{"compound": "ScGaAl2O6", "space_group": "Cm", "method": "DFT (PBE)", "V/N [Å3/atom]": 11.0}
{"compound": "WPN3", "space_group": "Amm2", "system": "+1% biaxial strain parallel to (010)", "method": "DFT (PBEsol)", "maximum first-shell W–neighbour separation r_max [Å]": 2.028, "perpendicular strain ε⊥ along the (010) normal [%]": -0.770}
{"compound": "WMoAgAl5", "space_group": "P4/mmm", "system": "+3.6% biaxial strain parallel to (100)", "method": "DFT (PBEsol)", "near-Fermi-level density of states (DOS, window half-width ≈ 0.2 eV) [states/eV per atom]": 0.243}
{"compound": "SiGe5Sb8", "space_group": "Pm", "method": "PBE+D3", "near-Fermi-level density of states (DOS, window half-width ≈ 0.4 eV) [states/eV per atom]": 0.308}
{"compound": "chromite (FeCr2O4)", "system": "+2% biaxial strain parallel to (001)", "method": "AM05", "remark": "doubtful", "near-Fermi-level density of states (DOS, window half-width ≈ 0.4 eV) [states/eV per atom]": 0.472, "spin polarization near the Fermi level [%]": 88.31}
{"compound": "Hf2ZrSnO8", "space_group": "Pmm2", "method": "DFT (PBEsol)", "remark": "doubtful", "reciprocal of the direction-averaged inverse hole effective mass [m0]": 1.685}
{"compound": "LaPt2B", "space_group": "P6222", "system": "+1.5% biaxial strain in the (0001) plane", "method": "PET-OMAD-S (machine-learned potential)", "strain energy Es [meV per atom]": 3.974, "average in-plane normal stress (+ tensile, − compressive) [GPa]": 2.442}
{"compound": "Lu4Ti3O12", "space_group": "R-3", "system": "at 8 GPa", "method": "DFT (PBEsol)", "reciprocal of the direction-averaged inverse hole effective mass [m0]": 0.890}
{"compound": "Sr2ZrSnO6", "space_group": "I4/m", "method": "rigid-ion Morse (force field)", "remark": "doubtful", "energy per atom referenced to the Amm2 structure [meV per atom]": -12.61}
{"compound": "BiSb3Se3Te3", "system": "nanosheet", "method": "HSE06@PBE", "calculated direct band gap [eV]": 1.288}
{"compound": "cubic AlN", "space_group": "F-43m", "system": "+2% biaxial strain parallel to (111)", "method": "WC", "CBM effective mass [m0]": 0.36}
{"compound": "W3MoS3Se5", "space_group": "P3m1", "system": "ε_[11-20] = -3%, uniaxial", "method": "PBE+D3(BJ)", "V/N [Å3/atom]": 18.5}